PET-MAD predicts that Ti3Nb2Ge3 (space group P63/mcm) (temperature: 1600) has a CTE anisotropy Δα (max − min over a, b and c) between 300 K and 1600 K, from MD using a universal MLIP of 4.4 10⁻⁶/K.